Calculated properties

4-layer stack of H-MoTe2 in AbA BcB CbC BaB stacking, sites lettered from the bottom, anions in capitals by HSE06-D3(BJ) on r²SCAN+rVV10 geometries (remark: not checked against measurements) => electrostatic potential difference (vacuum above minus vacuum below) -104.2 mV, out-of-plane dipole moment per unit area P_2D (positive upward) -0.923 pC/m
a bilayer of α-In2Se3-type In2S3 (fourfold side down) in AbBcA CbBaC stacking, sites lettered from the bottom, anions in capitals by rev-vdW-DF2 (remark: not checked against measurements; rough, as the gap is nearly or fully closed; a layer's own planes slip at some shifts, so it may keep its form only by symmetry) => electrostatic potential difference (vacuum above minus vacuum below) -2566.2 mV, interlayer shear frequency ω_S in the rigid-layer model 15.5 cm⁻¹, interlayer breathing mode frequency in the rigid-layer approximation 26.2 cm⁻¹